Computed values

- C16H20CuMo6N6O22 in P-1: r2SCAN+rVV10 average volume per atom 10.3 Å^3/atom
- RaZnS2 in Cmcm: r2SCAN+rVV10 average volume per atom 25.6 Å^3/atom
- Ba2NiRhGa6 in R-3m: DFT-r2SCAN average volume per atom 21.4 Å^3/atom
- Fe2ScC2 in Fddd: DFT-r2SCAN average volume per atom 10.3 Å^3/atom
- Fr2MgSe2 in Ibam: r2SCAN+rVV10 average volume per atom 38.1 Å^3/atom
- Ca3TeO4Br2 in Amm2: DFT-r2SCAN average volume per atom 19.1 Å^3/atom
- ThNaCsI6 in P-31c: r2SCAN+rVV10 average volume per atom 50.0 Å^3/atom
- Li4CoCl6 in Cc: r2SCAN+U average volume per atom 22.0 Å^3/atom